Calculations on Ba5Ru2O11 (space group C2/c, #15) with HSE06 yield a calculated direct gap E_g^dir of 2.71 eV.

With r2SCAN, we obtain for Ta4N5 (space group I4/m, #87) a cell volume per atom of 11.2 A^3/atom.

Calculations on Al2PdBaO5 (space group I212121, #24) with r2SCAN yield an E_f of -2.57 eV atom⁻¹.

Calculations on Ti3SiO6 (space group C2, #5) with r²SCAN+U yield a cell volume per atom of 10.5 A^3/atom.

With r²SCAN+rVV10, we obtain for ReUO6 (space group P21/m, #11) a density of 7.16 g/cm³ and an atomisation energy per atom of 6.36 eV atom⁻¹.

Calculations on IrBi4O9 (space group P1, #1) with HSE06 yield a calculated band gap of 0.99 eV.

With r²SCAN+U, we obtain for FeF3 (space group P21/m, #11) an E_f of -2.63 eV atom⁻¹. Experimentally, FeF3 (D0_12, R-3c) has a formation enthalpy of -1041.8 kJ/mol (298 K).

Calculations on Hf4PtSi5 (space group C2/m) with r2SCAN yield a density of 10.53 g/cm³, an energy relative to competing phases of 110 meV/atom, an atomisation energy per atom of 6.20 eV atom⁻¹ and a N(E_F) of 0.37 per eV per atom.

Calculations on Nb2Ni3Pb3Li4O16 (space group P1, #1) with r²SCAN+U yield a cell volume per atom of 12.1 A^3/atom.

With r²SCAN+rVV10, we obtain for Sr2SnC3 (space group Pmm2) a density of 4.45 g/cm³, an energy relative to competing phases of 256 meV/atom, an atomisation energy per atom of 5.21 eV atom⁻¹ and a N(E_F) of 0.35 per eV per atom.

Calculations on Mg2O (space group R-3m, #166) with r2SCAN yield a calculated band gap of 0.00 eV.

Calculations on TiCr2AlN4 (space group P4/mmm, #123) with r2SCAN yield a cell volume per atom of 8.9 A^3/atom.

With r²SCAN+U, we obtain for InFeMgO4 (space group R3m, #160) a shear modulus of 63 GPa and a modulus of elasticity of 167 GPa.

With the learned potential PET-MAD, at its own relaxed structure and not DFT's, we obtain for Zr2CuO5 (space group Cc, #9) a volume V after geometry optimisation with a machine-learned force field of 13.64 A^3/atom, a formation energy ΔE_f with structures relaxed and evaluated by a machine-learned interatomic potential of -2.816 eV atom⁻¹ and a MLIP energy above competing phases (MLIP-relaxed structures) of 180 meV/atom.

Calculations on RbRaAs (space group F-43m) with r2SCAN yield a magnetic moment per atom of 0.00 μB/atom.

With r2SCAN, we obtain for TcMnO4 (space group P2/c, #13) a maximum on-site magnetic moment of 2.44 μB and a volume magnetization μ_0M of 0.00 T.

With r2SCAN, we obtain for PdAg3YO4 (space group Pnma, #62) an E_f of -1.26 eV atom⁻¹.

With r2SCAN, we obtain for La15Ge9O (space group P63mc, #186) a bulk modulus of 54 GPa.

With r²SCAN+U, we obtain for BaNi2TiO6 (space group C2/m) a cell volume per atom of 11.6 A^3/atom.

With r²SCAN+rVV10, we obtain for Cr5S8 (space group C2/m, #12) a density of 3.87 g/cm³, an energy relative to competing phases of 27 meV/atom, an atomisation energy per atom of 4.33 eV atom⁻¹ and a N(E_F) of 0.20 per eV per atom.

Calculations on WMg3P4 (space group P1, #1) with r²SCAN+rVV10 yield a magnetic moment per atom of 0.00 μB/atom.

Calculations on a (110)-oriented bcc Fe surface with r2SCAN yield a surface energy γ of 2.52 J/m^2. In experiments on Fe (δ, Im-3m), the mean surface energy is 2.22 J/m² (high temperature, printed temperature unit doubtful).

With HSE06, we obtain for Ga4Fe2Zn3Te12 (space group I-42m, #121) a calculated direct gap E_g^dir of 1.21 eV and a calculated E_g^SOC of 1.14 eV.

With r2SCAN, we obtain for SnRhRu2Mn2 (space group P-3m1, #164) an E_f of -0.27 eV atom⁻¹.

Calculations on BeLa2GeSiB (space group P63mc, #186) with PBEsol yield a shear modulus of 73.9 GPa and a modulus of elasticity of 177 GPa.

Calculations on Sb2B4O12C2 (space group P21/c, #14) with r²SCAN+rVV10 yield a cell volume per atom of 11.7 A^3/atom.

Calculations on Ni16O17H2 (space group P-3m1, #164) with r²SCAN+U+rVV10 yield a maximum on-site magnetic moment of 1.67 μB, a volume magnetization μ_0M of 0.00 T and an energetic preference for ferromagnetism over the lowest-lying alternative ordering of -105 meV per magnetic atom.

With r²SCAN+rVV10, we obtain for a (11-20)-oriented AlCr2 surface (space group P-3m1, #164) a work function of 4.67 eV.

With r²SCAN+U, we obtain for Mg12Cd2Zn4Ni3O21 (space group Cm) a shear modulus of 101 GPa and a modulus of elasticity of 254 GPa.

Calculations on Bi2Ag2O3 (space group P21/c, #14) with r²SCAN+rVV10 yield a magnetic moment per atom of 0.00 μB/atom.

With r²SCAN+rVV10, we obtain for Cu3Sb (space group Fm-3m, #225) an E_f of 0.20 eV atom⁻¹. Experiment gives Cu3Sb (phase not stated) a formation enthalpy of -2.5 kcal/mol, or -0.0271 eV/atom (298 K).

With r²SCAN+U, we obtain for MoO2H (space group Pmn21, #31) a stabilisation energy of spiral magnetic order with respect to the lowest-energy collinear order of 0.0 meV per magnetic atom, a turn angle per unit length of the magnetic spiral of 0 ° per nm and a departure from collinearity between the closest mutually rotated neighbouring moments in the spiral of 0.00 degrees.